DFT results

1. orthorhombic ZnSb: r2SCAN ΔEf -0.07 eV per atom [measured: formation enthalpy = -3.5 kcal/mol (298 K)]
2. TiOBr in Pmmn: PBE ΔEf -2.13 eV per atom
3. Cs2CrF4 in C2/m: r2SCAN+U ΔEf -2.87 eV per atom
4. TeO3 in R-3c: r2SCAN+rVV10 ΔEf -1.04 eV per atom [measured: formation enthalpy = -348 kJ/mol (298 K)]
5. GaTeI in Pnnm: r2SCAN ΔEf -0.51 eV per atom
6. GdHg3Tl2 in P6_322: r2SCAN ΔEf -0.14 eV per atom
7. MnV2O7 in C2/m: r2SCAN+U ΔEf -2.09 eV per atom
8. MoSi2 in F222: PBE ΔEf -0.47 eV per atom [measured: MoSi2 (I4/mmm): formation enthalpy = -31.48 kcal/mol, or -0.455 eV/atom (298 K)]
9. B4C in Cm: r2SCAN+rVV10 ΔEf -0.13 eV per atom [measured: B4C (R-3m): formation enthalpy = -17.1 kcal/mol (298 K)]
10. Cs3VO4 in Pmmn: PBE ΔEf -2.15 eV per atom
11. Rb6(O2)Br4 in R-3c: r2SCAN+rVV10 ΔEf -1.64 eV per atom
12. RbCu2I3 in Cmcm: r2SCAN ΔEf -0.71 eV per atom
13. CaNi5GeSi2 in Cmcm: r2SCAN ΔEf -0.55 eV per atom
14. Zr5VSb3 in P63/mcm: r2SCAN ΔEf -0.58 eV per atom
15. Li2ZnO2 in R-3m: r2SCAN ΔEf -1.71 eV per atom
16. Li3SCl in R3m: r2SCAN ΔEf -1.71 eV per atom